First-principles data

r2SCAN gives trigonal CsSrInI6 (P312) a volume per atom of 53.4 Å^3/atom.
PET-OMAD-S (machine-learned potential) gives trigonal GaIn2Sb3 (P3m1) a heat of formation of -0.07 eV/atom.
GAM gives orthorhombic K2AgSb (Cmcm) a heat of formation of -0.27 eV/atom.
PET-MAD-S 1.6+D3(BJ) (machine-learned potential) predicts that tetragonal ordered Cs0.5Rb0.5I (P4/mmm) has a lowest zone-center optical phonon frequency (negative if imaginary) of 44.34 cm-1.